DFT results

formula  case  theory  remark  log10 of the elementary-step rate per free surface site in s⁻¹ from the gas at p = 1 Torr and T = 25 °C  log10 of the elementary-step rate per free surface site in s⁻¹ from the gas at p = 1 Torr and T = 250 °C  log10 of the elementary-step rate per free surface site in s⁻¹ from the gas at p = 1 Torr and T = 600 °C  base-10 logarithm of the first-order rate constant in s⁻¹ for reaction of the adsorbed reactant at 25 °C  base-10 logarithm of the first-order rate constant in s⁻¹ for reaction of the adsorbed reactant at 250 °C
Si(100)-(2×1), with one I on each dimer atom  etch step (*Si)2(*SiI)SiI + H2O(g) → (*Si)2SiI(OH) + *SiHI (H2O breaking the Si-Si dimer bond), 1.18 nm² cell  transition-state theory on r2SCAN+rVV10  this method missed its lab check on barriers; a higher saddle may lie on the way; a lower path may exist; includes the strain of a crowded layer  -32.7  -17.7  -9.5  -27.0  -11.0